We ran G₀W₀@r2SCAN (with r2SCAN's spin-orbit coupling added) on ZnB2Se4 (space group I-4) and found that its calculated E_g^dir (G0W0+SOC) is 3.53 eV and its calculated offset of the smallest direct gap above the band gap in G0W0 with SOC is 0.06 eV. We ran G₀W₀@r2SCAN (with r2SCAN's spin-orbit coupling added) on MgBe3Se4 (space group Pmn21) and found that its calculated E_g^dir (G0W0+SOC) is 5.01 eV and its calculated offset of the smallest direct gap above the band gap in G0W0 with SOC is 0.13 eV. We ran G₀W₀@r2SCAN on BeAl2O4 (space group Pnma) and found that its calculated E_g^dir (G0W0+SOC) is 10.04 eV and its calculated offset of the smallest direct gap above the band gap in G0W0 with SOC is 0.00 eV. We ran G₀W₀@r2SCAN on Al3SiCN3 (space group Pmn21) and found that its calculated E_g^dir (G0W0+SOC) is 5.61 eV and its calculated offset of the smallest direct gap above the band gap in G0W0 with SOC is 0.15 eV.